Crystal & Case & Theory & Remark & Result \\
\hline
amorphous ternary oxide containing indium and gallium in a mole ratio of 3 to 1 & O atom (bonded to 4 In at 2.12 to 2.39 Å), melt-quench model no. 5, without defects & r2SCAN with semicore states & such values missed their lab check; a learned potential made the glass & quadrupole coupling C_Q of ¹⁷O 1.17 MHz \\
a-In–Ga–Zn–O with cation ratio In:Ga:Zn = 1:2:1 & O atom (bonded to 2 In, 1 Ga and 1 Zn at 1.92 to 2.30 Å), melt-quench model no. 7, without defects & LAK on r2SCAN geometries & such values missed their lab check; a learned potential made the glass & quadrupole coupling C_Q of ¹⁷O 3.32 MHz \\
a-In–Ga–Zn–O with cation ratio In:Ga:Zn = 2:1:2 & O atom (bonded to 1 In and 3 Zn; 3.30 Å from the defect) at interstitial H (charge -1; as a hydroxyl; nearest metals Zn at 2.6 Å, In at 2.6 Å, In at 2.9 Å, In at 2.9 Å and In at 3.0 Å) & HSE06 on r2SCAN geometries & such values missed their lab check; a learned potential made the glass; it may ionize in a larger cell; metals trap two of the electrons, and in HSE06 such forms are almost never as stable as charge +1 & quadrupole coupling C_Q of ¹⁷O 1.56 MHz \\
amorphous ternary oxide containing indium and zinc in a mole ratio of 5 to 1 & O atom (bonded to 4 In at 2.14 to 2.21 Å), melt-quench model no. 6, without defects & r2SCAN with semicore states & such values missed their lab check; a learned potential made the glass & quadrupole coupling C_Q of ¹⁷O 2.28 MHz \\
amorphous In-Ga oxide (In:Ga = 1:1) & O atom (bonded to 3 In and 1 Ga; 2.89 Å from the defect) at an O vacancy with one H 2.1 Å away (charge -1; as H on metal; the missing O was bonded to 2 In and 1 Ga; the metals nearest to the vacant site are Ga at 1.6 Å, In at 2.0 Å, In at 2.2 Å, In at 3.7 Å and Ga at 3.7 Å) & DFT-r2SCAN & such values missed their lab check; a learned potential made the glass; it may ionize in a larger cell; metals trap two of the electrons, and in HSE06 such forms are almost never as stable as charge +1 & quadrupole coupling C_Q of ¹⁷O 1.73 MHz; field-gradient asymmetry η 0.65 \\
a-In–Ga–Zn–O with cation ratio In:Ga:Zn = 1:3:6 & O atom (bonded to 1 Ga and 3 Zn; 2.99 Å from the defect) at an O vacancy (charge 0; the missing O was bonded to 4 Zn; nearest metals Zn at 1.6 Å, Zn at 1.8 Å, Zn at 1.9 Å, Zn at 2.6 Å and Ga at 3.5 Å) & HSE06 on r2SCAN geometries & such values missed their lab check; a learned potential made the glass & quadrupole coupling C_Q of ¹⁷O 4.15 MHz \\
amorphous In-Zn oxide (In:Zn = 1:2) & O atom (bonded to 1 In and 3 Zn; 4.00 Å from the defect) at an O vacancy with one H 4.2 Å away (charge -1; as H on metal; the missing O was bonded to 2 In and 2 Zn; the metals nearest to the vacant site are In at 1.6 Å, Zn at 2.0 Å, Zn at 2.5 Å, In at 3.1 Å and Zn at 3.3 Å) & DFT-r2SCAN & such values missed their lab check; a learned potential made the glass; it may ionize in a larger cell; metals trap two of the electrons, and in HSE06 such forms are almost never as stable as charge +1 & quadrupole coupling C_Q of ¹⁷O -0.93 MHz; field-gradient asymmetry η 0.55 \\
a-In–Ga–Zn–O with cation ratio In:Ga:Zn = 3:1:1 & O atom (bonded to 2 In and 1 Ga; 2.91 Å from the defect) at interstitial H (charge +1; as a hydroxyl; nearest metals Zn at 2.2 Å, In at 2.4 Å, In at 2.6 Å, Ga at 2.6 Å and In at 2.9 Å) & HSE06 on r2SCAN geometries & such values missed their lab check; a learned potential made the glass & quadrupole coupling C_Q of ¹⁷O 4.12 MHz \\
amorphous ternary oxide containing gallium and zinc in a mole ratio of 2 to 1 & O atom (bonded to 3 Ga; 3.20 Å from the defect) at interstitial H (charge +1; as a hydroxyl; nearest metals Ga at 2.3 Å, Ga at 2.5 Å, Ga at 2.5 Å, Ga at 2.7 Å and Zn at 2.8 Å) & DFT-r2SCAN & such values missed their lab check; a learned potential made the glass; includes a lasting rearrangement of the glass & quadrupole coupling C_Q of ¹⁷O 6.43 MHz; field-gradient asymmetry η 0.36 \\
a-In–Ga–Zn–O with cation ratio In:Ga:Zn = 10:1:1 & O atom (bonded to 3 In and 1 Ga; 2.55 Å from the defect) at an O vacancy with one H 3.3 Å away (charge -1; as H on metal; the missing O was bonded to 2 Ga and 1 Zn; the metals nearest to the vacant site are Ga at 1.6 Å, In at 2.0 Å, Ga at 2.2 Å, Zn at 3.3 Å and In at 3.7 Å) & DFT-r2SCAN & such values missed their lab check; a learned potential made the glass; it may ionize in a larger cell; metals trap two of the electrons, and in HSE06 such forms are almost never as stable as charge +1; includes a lasting rearrangement of the glass & quadrupole coupling C_Q of ¹⁷O 3.75 MHz; field-gradient asymmetry η 0.67 \\
amorphous ternary oxide containing indium and gallium in a mole ratio of 1 to 5 & O atom (bonded to 3 Ga; 2.73 Å from the defect) at an O vacancy holding two H (charge 0; as two H on metals; the missing O was bonded to 3 Ga; nearest metals Ga at 2.0 Å, Ga at 2.1 Å, Ga at 2.5 Å, Ga at 3.4 Å and In at 3.5 Å) & DFT-r2SCAN & such values missed their lab check; a learned potential made the glass & quadrupole coupling C_Q of ¹⁷O 5.10 MHz; field-gradient asymmetry η 0.89 \\
reduced-density amorphous InGaZnO4 (ρ = 4.75 g cm⁻³) & O atom (bonded to 1 In and 2 Ga; 3.52 Å from the defect) at an O vacancy with one H 4.3 Å away (charge +1; as H on metal; the missing O was bonded to 2 In and 1 Ga; the metals nearest to the vacant site are Ga at 1.9 Å, In at 2.4 Å, In at 2.9 Å, Zn at 3.3 Å and Zn at 4.0 Å) & HSE06 on r2SCAN geometries & such values missed their lab check; a learned potential made the glass & quadrupole coupling C_Q of ¹⁷O 5.31 MHz \\
amorphous In-Ga-Zn oxide (In:Ga:Zn = 3:2:1) & O atom (bonded to 2 In and 1 Ga; to 2 In and 2 Ga without the defect; 3.36 Å from the defect) at an O vacancy holding two H (charge +2; as one H on metal and a hydroxyl; the missing O was bonded to 1 In, 1 Ga and 1 Zn; nearest metals Zn at 1.9 Å, Ga at 1.9 Å, In at 2.3 Å, Ga at 3.3 Å and In at 3.7 Å) & DFT-r2SCAN & such values missed their lab check; a learned potential made the glass & quadrupole coupling C_Q of ¹⁷O 4.57 MHz; field-gradient asymmetry η 0.55 \\
a-In–Ga–Zn–O with cation ratio In:Ga:Zn = 2:1:3 & O atom (bonded to 1 In, 1 Ga and 2 Zn at 1.98 to 2.18 Å), melt-quench model no. 6, without defects & LAK on r2SCAN geometries & such values missed their lab check; a learned potential made the glass & quadrupole coupling C_Q of ¹⁷O 4.14 MHz \\
amorphous In-Ga-Zn oxide (In:Ga:Zn = 4:1:1) & O atom (bonded to 2 In and 1 Zn at 2.00 to 2.11 Å), defect-free, quenched sample 6 & r2SCAN with semicore states & such values missed their lab check; a learned potential made the glass & quadrupole coupling C_Q of ¹⁷O 3.56 MHz \\
amorphous ternary oxide containing gallium and zinc in a mole ratio of 5 to 1 & O atom (bonded to 3 Ga; 3.80 Å from the defect) at an O vacancy (charge 0; the missing O was bonded to 3 Ga; nearest metals Ga at 1.6 Å, Ga at 1.7 Å, Ga at 2.1 Å, Zn at 2.8 Å and Ga at 3.0 Å) & HSE06 on r2SCAN geometries & such values missed their lab check; a learned potential made the glass & quadrupole coupling C_Q of ¹⁷O 5.36 MHz \\
a-In–Ga–Zn–O with cation ratio In:Ga:Zn = 5:1:3 & O atom (bonded to 3 In and 1 Ga; 3.99 Å from the defect) at an O vacancy (charge 0; the missing O was bonded to 2 In and 2 Zn; nearest metals Zn at 1.5 Å, In at 1.9 Å, In at 2.0 Å, Zn at 2.9 Å and Zn at 3.5 Å) & LAK on r2SCAN geometries & such values missed their lab check; a learned potential made the glass; the structure isn't a minimum in HSE06 & quadrupole coupling C_Q of ¹⁷O 2.58 MHz \\
amorphous ternary oxide containing gallium and zinc in a mole ratio of 1 to 5 & O atom (bonded to 1 Ga and 2 Zn; 3.26 Å from the defect) at interstitial H (charge -1; as H on metal; nearest metals Zn at 1.6 Å, Zn at 1.7 Å, Zn at 2.5 Å, Zn at 3.0 Å and Ga at 3.0 Å) & HSE06 on r2SCAN geometries & such values missed their lab check; a learned potential made the glass; usually not the lowest form at this charge; includes a lasting rearrangement of the glass & quadrupole coupling C_Q of ¹⁷O 4.57 MHz \\
amorphous ternary oxide containing indium and zinc in a mole ratio of 1 to 1 & O atom (bonded to 3 In and 1 Zn at 2.09 to 2.21 Å), melt-quench model no. 7, without defects & LAK on r2SCAN geometries & such values missed their lab check; a learned potential made the glass & quadrupole coupling C_Q of ¹⁷O -2.63 MHz \\
a-In–Ga–Zn–O with cation ratio In:Ga:Zn = 2:3:1 & O atom (bonded to 2 Ga and 2 Zn; 2.92 Å from the defect) at interstitial H (charge -1; as H on metal; nearest metals Ga at 1.9 Å, In at 1.9 Å, Ga at 3.0 Å, Ga at 3.2 Å and Ga at 3.3 Å) & HSE06 on r2SCAN geometries & such values missed their lab check; a learned potential made the glass; usually not the lowest form at this charge & quadrupole coupling C_Q of ¹⁷O 3.14 MHz \\
amorphous ternary oxide containing gallium and zinc in a mole ratio of 1 to 2 & O atom (bonded to 1 Ga and 3 Zn at 1.92 to 2.01 Å), melt-quench model no. 7, without defects & r2SCAN with semicore states & such values missed their lab check; a learned potential made the glass & quadrupole coupling C_Q of ¹⁷O 1.94 MHz \\
a-In–Ga–Zn–O with cation ratio In:Ga:Zn = 2:1:1 & O atom (bonded to 3 In and 1 Ga; 3.02 Å from the defect) at an O vacancy with one H 2.3 Å away (charge -1; as H on metal; the missing O was bonded to 1 In, 1 Ga and 1 Zn; the metals nearest to the vacant site are Ga at 1.6 Å, In at 1.8 Å, Zn at 2.6 Å, Zn at 2.9 Å and Ga at 3.4 Å) & LAK on r2SCAN geometries & such values missed their lab check; a learned potential made the glass; metals trap two of the electrons, and in HSE06 such forms are almost never as stable as charge +1 & quadrupole coupling C_Q of ¹⁷O 1.67 MHz \\
a-In–Ga–Zn–O with cation ratio In:Ga:Zn = 1:1:2 & O atom (bonded to 2 In and 2 Zn; 3.69 Å from the defect) at interstitial H (charge -1; as H on metal; nearest metals Ga at 1.7 Å, Zn at 1.8 Å, Zn at 2.3 Å, Ga at 2.4 Å and Ga at 3.5 Å) & HSE06 on r2SCAN geometries & such values missed their lab check; a learned potential made the glass; usually not the lowest form at this charge & quadrupole coupling C_Q of ¹⁷O 1.97 MHz \\
amorphous ternary oxide containing indium and gallium in a mole ratio of 2 to 1 & O atom (bonded to 2 In and 1 Ga; 3.42 Å from the defect) at an O vacancy (charge 0; the missing O was bonded to 2 In and 2 Ga; nearest metals In at 1.8 Å, Ga at 1.8 Å, In at 2.1 Å, Ga at 2.3 Å and Ga at 3.7 Å) & LAK on r2SCAN geometries & such values missed their lab check; a learned potential made the glass & quadrupole coupling C_Q of ¹⁷O 5.22 MHz \\
amorphous ternary oxide containing gallium and zinc in a mole ratio of 1 to 1 & O atom (of a hydroxyl; neighbours Ga at 1.93 Å (which has 5 O), Zn at 1.98 Å (4 O), Zn at 2.31 Å (5 O); H at 0.972 Å; 0.97 Å from the defect) at interstitial H (charge -1; as a hydroxyl; nearest metals Zn at 2.4 Å, Ga at 2.4 Å, Zn at 2.4 Å, Zn at 2.6 Å and Ga at 3.2 Å) & HSE06 on r2SCAN geometries & such values missed their lab check; a learned potential made the glass; metals trap two of the electrons; includes a lasting rearrangement of the glass & quadrupole coupling C_Q of ¹⁷O -6.53 MHz; field-gradient asymmetry η 0.33 \\
amorphous In-Ga-Zn oxide (In:Ga:Zn = 1:1:4) & O atom (bonded to 2 In and 2 Zn; 2.98 Å from the defect) at an O vacancy with one H 3.6 Å away (charge -1; as H on metal; the missing O was bonded to 2 In and 2 Zn; the metals nearest to the vacant site are In at 1.8 Å, In at 2.1 Å, Zn at 2.3 Å, Zn at 2.4 Å and In at 3.5 Å) & LAK on r2SCAN geometries & such values missed their lab check; a learned potential made the glass; it may ionize in a larger cell; metals trap two of the electrons, and in HSE06 such forms are almost never as stable as charge +1 & quadrupole coupling C_Q of ¹⁷O -1.56 MHz \\
amorphous In-Ga oxide (In:Ga = 1:2) & O atom (bonded to 2 In and 1 Ga at 1.80 to 2.22 Å), defect-free, quenched sample 3 & r2SCAN with semicore states & such values missed their lab check; a learned potential made the glass; the sign means little, as η is near 1 & quadrupole coupling C_Q of ¹⁷O 3.91 MHz \\
amorphous In-Ga-Zn oxide (In:Ga:Zn = 1:4:1) & O atom (bonded to 4 Ga; 3.45 Å from the defect) at interstitial H (charge -1; as a hydroxyl; nearest metals Ga at 2.4 Å, Ga at 2.6 Å, Zn at 2.7 Å, Ga at 2.8 Å and In at 3.0 Å) & LAK on r2SCAN geometries & such values missed their lab check; a learned potential made the glass; it may ionize in a larger cell; metals trap two of the electrons, and in HSE06 such forms are almost never as stable as charge +1 & quadrupole coupling C_Q of ¹⁷O 1.52 MHz \\
amorphous In-Ga-Zn oxide (In:Ga:Zn = 1:3:2) & O atom (bonded to 2 In, 1 Ga and 1 Zn; to 2 In and 1 Ga without the defect; 3.34 Å from the defect) at an O vacancy (charge 0; the missing O was bonded to 1 In and 2 Ga; nearest metals Ga at 1.6 Å, Ga at 1.8 Å, In at 2.5 Å, Ga at 3.0 Å and Zn at 3.2 Å) & HSE06 on r2SCAN geometries & such values missed their lab check; a learned potential made the glass & quadrupole coupling C_Q of ¹⁷O 4.05 MHz \\
glassy In2O3 & O atom (neighbours In at 2.11 Å (which has 5 O), In at 2.19 Å (6 O), In at 2.31 Å (6 O), In at 2.34 Å (6 O), In at 2.62 Å (6 O); 2.44 Å from the defect) at an O vacancy (charge +2; the missing O was bonded to 3 In; nearest metals In at 2.2 Å, In at 2.3 Å, In at 2.4 Å, In at 3.1 Å and In at 3.2 Å) & DFT-r2SCAN & such values missed their lab check; a learned potential made the glass; the sign means little, as η is near 1 & quadrupole coupling C_Q of ¹⁷O 2.15 MHz; field-gradient asymmetry η 0.88 \\
glassy Ga2O3 & O atom (bonded to 3 Ga at 1.80 to 1.99 Å), melt-quench model no. 7, without defects & LAK on r2SCAN geometries & such values missed their lab check; a learned potential made the glass & quadrupole coupling C_Q of ¹⁷O 3.57 MHz \\
amorphous In-Zn oxide (In:Zn = 2:1) & O atom (bonded to 2 In and 1 Zn; 3.72 Å from the defect) at interstitial H (charge -1; as a hydroxyl; nearest metals Zn at 2.5 Å, Zn at 2.6 Å, Zn at 2.6 Å, In at 2.7 Å and In at 2.8 Å) & DFT-r2SCAN & such values missed their lab check; a learned potential made the glass; it may ionize in a larger cell; metals trap two of the electrons, and in HSE06 such forms are almost never as stable as charge +1 & quadrupole coupling C_Q of ¹⁷O 4.98 MHz; field-gradient asymmetry η 0.51 \\